r2SCAN+rVV10 run on MnBa2Te2F2 (P-4m2) finished: ab-plane effective electron mass = 0.62 m0, electron mass parallel to the c-axis = 5.1 m0
r2SCAN run on ZnLiAsS4 (I-4) finished: ab-plane effective electron mass = 1.4 m0, electron mass parallel to the c-axis = 0.95 m0
r2SCAN run on Na4ReO5 (P-1) finished: electron mass 5° off the [10−1] direction = 4.1 m0, electron mass 16° off the [111] direction = 12 m0, electron mass 19° off the [1−10] direction = 22 m0
r2SCAN+rVV10 run on Tl3Tm2YS6 (C2/m) finished: effective electron mass along c* = 0.66 m0, conduction-band effective mass along b = 1.1 m0, me* along a = 1.1 m0
r2SCAN+rVV10 run on CsKLiBr3 (Cmcm) finished: me* along a = 0.38 m0, electron mass parallel to the c-axis = 0.40 m0, conduction-band effective mass along b = 0.40 m0
r2SCAN+rVV10 run on C6H3ClN2O5 (P21) finished: me* along a = 1.9 m0, conduction-band effective mass along b = 8.6 m0, effective electron mass along c* = 27 m0
r2SCAN run on Cu2LaRa2TlO7 (Pmm2) finished: me* along a = 0.59 m0, electron mass parallel to the c-axis = 0.64 m0
r2SCAN run on potassium thallium osmium oxide KTlOs2O8 (C2/m) finished: conduction-band effective mass along b = 6.7 m0, electron m* at 17° relative to the c axis = 10 m0, effective mass of electrons at an angle of 17° to the normal of the (100) plane = 14 m0
r2SCAN+rVV10 run on beta-silver(I) iodate finished: electron mass parallel to the c-axis = 0.76 m0, me* along a = 1.1 m0, conduction-band effective mass along b = 1.9 m0
r2SCAN run on caesium difluorophosphate (Pnma) finished: me* along a = 0.50 m0, electron mass parallel to the c-axis = 0.53 m0, conduction-band effective mass along b = 0.56 m0
r2SCAN run on sodium lanthanum titanate (R3) finished: ab-plane effective electron mass = 1.2 m0, electron mass parallel to the c-axis = 1.0 m0
r2SCAN+rVV10 run on C8H12N2O2 (P21/c) finished: electron mass 22° off the [101] direction = 20 m0, conduction-band effective mass along b = 24 m0, electron mass 28° off the [10−1] direction = 38 m0
r2SCAN+U run on Ba2VO4 (I4/mmm) finished: ab-plane effective electron mass = 8.9 m0, electron mass parallel to the c-axis = 2.4 m0
r2SCAN+rVV10 run on barium lanthanum silver selenide Ba2LaAg5Se6 (C2/m) finished: conduction-band effective mass along b = 0.41 m0, electron effective mass me* at 6° from a = 0.70 m0, electron m* at 6° relative to the a–b plane normal = 9.2 m0
r2SCAN+rVV10 run on cesium potassium cadmium chloride Cs3K3CdCl8 (R-3m) finished: ab-plane effective electron mass = 0.54 m0, electron mass parallel to the c-axis = 0.56 m0
r2SCAN+rVV10 run on rubidium lithium aluminum antimonide Rb2LiAlSb2 (Ibam) finished: electron mass parallel to the c-axis = 0.48 m0, me* along a = 0.77 m0, conduction-band effective mass along b = 1.2 m0